Simulation summary

Calculations on Bi replacing Si in zinc-blende Si0.5Ge0.5 (on 1 of 27 sublattice sites) with MACE-MPA-0 (machine-learned potential) yield an energy of substitution of 0.98 eV.